Computed values

Formula  Symmetry  Theory  Average electron effective mass [m₀]
Ga2AlBP4  Pmm2  DFT-LDA  0.35
monoclinic CdMg2O4Sn  #6  r²SCAN  0.62
K2Sb4S7  C2/c  MS2  0.67
orthorhombic BrCl5Cs2Ge2  #65  DFT-LDA  0.10